Q: What does BEEF-vdW give for TaCoP (#62) (remark: doubtful: it includes the strain energy of another functional's geometry)?
A: The energy of formation is -0.8 eV/atom.

Task: estimate the rMS-RPBEl result for HgSnZnSe₃ (#156).
Answer: energy of formation -0.2 eV/atom

Q: What does DFT (r2SCAN) give for Cd₄Se₂STe (#1) (ordered, space group P1, 60% unlike pairs)?
A: The energy of formation is -0.7 eV/atom.

Q: What does rMS-RPBEl give for Cs₂PdHg₂Cl₈ (#12) (remark: doubtful: it includes the strain energy of another functional's geometry)?
A: The energy of formation is -0.9 eV/atom.

Task: estimate the rSCAN result for SrNiCuSi (#160) (remark: doubtful: it includes the strain energy of another functional's geometry).
Answer: energy of formation -0.4 eV/atom

Q: What does SevenNet-0 (machine-learned potential) give for SnTiCl₆ (#225)?
A: The energy of formation is -1.4 eV/atom.

Task: estimate the OFR2 result for Y₅AgIn₄ (#123) (remark: doubtful: it includes the strain energy of another functional's geometry).
Answer: energy of formation -0.5 eV/atom

Q: What does SCAN give for ordered Hf₀.₂₅Ti₀.₇₅Si (#47) (remark: doubtful: it includes the strain energy of another functional's geometry)?
A: The energy of formation is -0.5 eV/atom.

Q: What does PET-MAD-S 1.6 (machine-learned potential) give for Fr₂KAlCl₆ (#225)?
A: The energy of formation is -2.1 eV/atom.

Q: What does DFT (PBEsol) give for HfZrV6Ge4 (Amm2)?
A: The energy of formation is -0.5 eV/atom.

Task: estimate the DFT (PBEsol) result for LiBeP (#194).
Answer: energy of formation -0.5 eV/atom

Task: estimate the DFT (r2SCAN) result for BaZrTi2O7 (C2).
Answer: energy of formation -3.4 eV/atom